Computed values

crystal & space group & system & method & volume [Å³ per atom] \\
\hline
SrSn2Se3 & Immm & +2.4% uniaxial strain along [010] & PET-OMAD-S (machine-learned potential) & 28.3 \\